Computed values

We ran PBE0-D3(BJ)//ωB97X-D3(BJ) on the gas-phase dissociative ionization e⁻ + SiH(NH2)3 → SiH(NH2)2 + NH2⁺ + 2 e⁻ (remark: not checked against measurements) and found that its 0 K thermochemical limit for the reaction is 15.62 eV.